Calculated properties

## BaPt2Te3 (space group P41212)
SevenNet-l3i5 (machine-learned potential) results
enthalpy of formation: -0.79 eV atom⁻¹

## Ni₃In₂Bi₂ (space group C2/m)
SevenNet-0 (machine-learned potential) results
enthalpy of formation: -0.10 eV atom⁻¹